r2SCAN run on Ba3Al10TiO20 [C2/m] finished: Vzz(Ti) = -5.59 ×10²¹ V/m², asymmetry parameter η of the Ti EFG tensor = 0.27, magnitude of the Ti quadrupole coupling constant = 33.4 MHz, highest-frequency Ti NQR line = 7.10 MHz
r2SCAN run on CaYS2 [P63/mmc] finished: Vzz(Ca) = -0.89 ×10²¹ V/m², asymmetry parameter η of the Ca EFG tensor = 0.00, magnitude of the Ca quadrupole coupling constant = 0.878 MHz, highest-frequency Ca NQR line = 0.188 MHz, Vzz(Y) = 0.06 ×10²¹ V/m², asymmetry parameter η of the Y EFG tensor = 0.00
r2SCAN run on NaLiSnO3 [C2/m] finished: Vzz(Na) = 0.46 ×10²¹ V/m², asymmetry parameter η of the Na EFG tensor = 0.92, magnitude of the Na quadrupole coupling constant = 1.17 MHz, highest-frequency Na NQR line = 0.661 MHz, Vzz(Sn) = 3.74 ×10²¹ V/m², asymmetry parameter η of the Sn EFG tensor = 0.41
r²SCAN+rVV10 run on MgGeO3 [P21/m] finished: Vzz(Mg) = 2.83 ×10²¹ V/m², asymmetry parameter η of the Mg EFG tensor = 0.07, magnitude of the Mg quadrupole coupling constant = 13.6 MHz, highest-frequency Mg NQR line = 4.08 MHz, Vzz(Ge) = -6.05 ×10²¹ V/m², asymmetry parameter η of the Ge EFG tensor = 0.49
r²SCAN+rVV10 run on Ag3In2GaSe6 [C2] finished: Vzz(Ga) = -0.24 ×10²¹ V/m², asymmetry parameter η of the Ga EFG tensor = 0.75, magnitude of the Ga quadrupole coupling constant = 1.00 MHz, highest-frequency Ga NQR line = 0.544 MHz
r²SCAN+rVV10 run on Fr2K2OI2 [I4/mmm] finished: Vzz(Fr) = -18.5 ×10²¹ V/m², asymmetry parameter η of the Fr EFG tensor = 0.00, Vzz(K) = -6.44 ×10²¹ V/m², asymmetry parameter η of the K EFG tensor = 0.24, magnitude of the K quadrupole coupling constant = 9.39 MHz, highest-frequency K NQR line = 4.74 MHz
r2SCAN run on LaCuGa3 [I-4m2] finished: Vzz(La) = 4.52 ×10²¹ V/m², asymmetry parameter η of the La EFG tensor = 0.00, magnitude of the La quadrupole coupling constant = 22.5 MHz, highest-frequency La NQR line = 4.83 MHz, Vzz(Cu) = -3.00 ×10²¹ V/m², asymmetry parameter η of the Cu EFG tensor = 0.00
r2SCAN run on Ta4FeGa [P4/mcc] finished: Vzz(Ga) = 5.19 ×10²¹ V/m², asymmetry parameter η of the Ga EFG tensor = 0.00, magnitude of the Ga quadrupole coupling constant = 21.5 MHz, highest-frequency Ga NQR line = 10.7 MHz